Simulation summary

Calculations on wurtzite InAs ((11-20) plane strained biaxially by +1.2%) with LDA yield an a of 4.287 Å, a lattice constant c of 7.085 Å, a volumetric mass density of 5.648 g/cm³, a nearest-neighbor distance averaged over all atoms of 2.620 Å, a minimum first-shell distance around In of 2.620 Å and a distance from indium to the furthest atom in its first coordination sphere of 2.639 Å. When unstrained InAs (F-43m) is measured, the density is 5.68 g/cm³ (300 K). When unstrained InAs (wurtzite, P63mc) is measured, a = 4.274 Å. With PBEsol, we obtain for ZrMo5N6 (C2/m) an a of 14.87 Å, a b of 2.878 Å, a lattice constant c of 5.691 Å, a volumetric mass density of 8.934 g/cm³, a nearest-neighbor distance averaged over all atoms of 2.150 Å and a lattice parameter β (conventional cell) of 90.07 degrees. With PBE, we obtain for GeSSe (Cc, no. 9) (uniaxially strained by -3% along [001]) an a of 8.311 Å, a b of 8.593 Å, a lattice constant c of 5.981 Å, a volumetric mass density of 3.744 g/cm³, a nearest-neighbor distance averaged over all atoms of 2.300 Å and a minimum first-shell distance around Se of 2.393 Å. Experiment gives unstrained GeSSe (α) a density of 4 g/cm³. With PBE, we obtain for NbW2 (Fmmm, no. 69) an a of 3.209 Å, a b of 4.551 Å, a lattice constant c of 13.70 Å, a volumetric mass density of 15.29 g/cm³, a nearest-neighbor distance averaged over all atoms of 2.750 Å and a minimum first-shell distance around Nb of 2.784 Å. Calculations on Ta2O5 (Pmmn) with PBE yield an a of 3.871 Å, a b of 13.13 Å, a lattice constant c of 3.898 Å, a volumetric mass density of 7.412 g/cm³, a nearest-neighbor distance averaged over all atoms of 1.930 Å and a d_min(Ta–any atom) of 1.897 Å. Experiment gives Ta2O5 (orthorhombic) a density of 8 g/cm³. With PBEsol, we obtain for CoFe2O4 (Fd-3m, no. 227) (at 5 GPa) an a of 7.993 Å, a volumetric mass density of 6.103 g/cm³ and a nearest-neighbor distance averaged over all atoms of 1.888 Å. Experiment gives CoFe2O4 (spinel, Fd-3m) at ambient pressure a = 8.38 Å (298 K) and a density of 5.29 g/cm³ (X-ray density). Calculations on Gd2PrCu2 (R-3) with PBE+U yield an a of 9.003 Å and a lattice constant c of 16.34 Å. With PBEsol, we obtain for CoNiSi4 (R-3m, no. 166) an a of 3.768 Å, a lattice constant c of 37.07 Å, a volumetric mass density of 5.026 g/cm³, a nearest-neighbor distance averaged over all atoms of 2.281 Å, a minimum first-shell distance around Si of 2.247 Å and a distance from silicon to the furthest atom in its first coordination sphere of 2.671 Å. Calculations on Ga2Al2GeO8 (Cm) (-0.8% biaxial strain in the (001) plane) with PBE yield an a of 12.06 Å, a b of 2.971 Å, a lattice constant c of 9.409 Å, a volumetric mass density of 4.717 g/cm³, a nearest-neighbor distance averaged over all atoms of 1.841 Å and a minimum first-shell distance around Al of 1.764 Å. With PBEsol, we obtain for cubic CaNbO3 an a of 3.975 Å, a volumetric mass density of 4.785 g/cm³ and a nearest-neighbor distance averaged over all atoms of 2.152 Å. With PBE, we obtain for Ta2ZnSn (Pmmm) an a of 2.915 Å, a b of 4.326 Å, a lattice constant c of 5.766 Å, a volumetric mass density of 12.47 g/cm³, a nearest-neighbor distance averaged over all atoms of 2.832 Å and a minimum first-shell distance around Ta of 2.781 Å. With r²SCAN, we obtain for ordered Mg0.375Zn0.625O (Pm, no. 6) (uniaxially strained by -1% along [001]) an a of 7.564 Å, a b of 3.267 Å, a lattice constant c of 7.668 Å, a volumetric mass density of 4.641 g/cm³, a nearest-neighbor distance averaged over all atoms of 1.966 Å and a minimum first-shell distance around O of 1.955 Å. With PBEsol, we obtain for Ru3Rh (Pm-3m, no. 221) an a of 3.769 Å, a volumetric mass density of 12.60 g/cm³ and a nearest-neighbor distance averaged over all atoms of 2.665 Å. Calculations on RuPt (R-3m) (+0.5% biaxial strain in the (0001) plane) with r²SCAN yield an a of 2.749 Å, a lattice constant c of 13.31 Å, a volumetric mass density of 16.93 g/cm³, a nearest-neighbor distance averaged over all atoms of 2.728 Å, a minimum first-shell distance around Pt of 2.728 Å and a distance from platinum to the furthest atom in its first coordination sphere of 2.749 Å. With PBEsol, we obtain for a 2D slab of Ge2NBr an a of 3.427 Å, a b of 4.132 Å, a nearest-neighbor distance averaged over all atoms of 2.160 Å and a vertical distance between the top and bottom atoms of 7.830 Å. Calculations on CsNaCd8Bi6 (Pmmm, no. 47) with PBE yield an a of 4.908 Å, a b of 9.785 Å, a lattice constant c of 11.19 Å, a volumetric mass density of 7.136 g/cm³ and a nearest-neighbor distance averaged over all atoms of 3.140 Å.